DFT results

Sc2Pd2Sn (R-3m, rhombohedral) by MACE-MPA-0 (machine-learned potential) -> volume 18.6 Å³ per atom